Calculated properties

TiCuSn intermetallic [P63mc, no. 186], (11-20) surface plane / r²SCAN+rVV10 / surface energy σ 1.59 J m-2
NbW2 intermetallic [I4/mmm, no. 139], (001) surface plane / r2SCAN / surface energy σ 3.73 J m-2
BC14NSi16(001) [P-42m, no. 111] / r2SCAN (remark: may be polar) / surface energy σ 2.62 J m-2
SrZn2Sb2 (strontium zinc antimonide) [P4/nmm, no. 129], (100) surface plane / r²SCAN+rVV10 / surface energy σ 0.52 J m-2
AsCa4Li2O2Sb(100) [P4/mmm, no. 123] / r²SCAN+rVV10 (remark: may be polar) / surface energy σ 1.13 J m-2
HfZrC (hafnium zirconium carbide) [C2/m, no. 12], (101) surface plane / r2SCAN / surface energy σ 1.88 J m-2
AgAl5H2O10Pd2(0001) [R-3m, no. 166] / r2SCAN / surface energy σ 2.22 J m-2
Ba2HgO4 [I4/mmm], (001) surface / r2SCAN / surface energy σ 0.56 J m-2